Ba<sub>2</sub>OTe (space group P4/nmm); DFT (PBEsol); static dielectric constant: 17.3
Rb5AgO2Te (space group P4/mmm); MACE-MPA-0 (machine-learned potential); bulk modulus: 20 GPa
Sc<sub>6</sub>Mg<sub>2</sub>BO (space group Fm-3m); SevenNet-0 (machine-learned potential); volume: 19.8 Å³/atom
Ag<sub>2</sub>RbKO<sub>4</sub> (space group Amm2), pressure: 10 GPa; HSE06 hybrid DFT; calculated band gap: 2.19 eV